First-principles data

TASK run on near-interfacial N_i defect in a SiO2/Si3N4 stack, 1.1 Å into the amorphous SiO2 from interface 2, bonded to 1 N + 1 Si at charge +1, bonded to 3 Si at charge -3 (remark: one site in one model; a metastable level in HSE06; includes a wider rearrangement of the stack; the defect moves or rebonds away from this site; not converged with the cell's size; the same calculation in HSE06 missed its lab check) finished: ε(-1/-2) − E_VBM, a-Si3N4 = 2.44 eV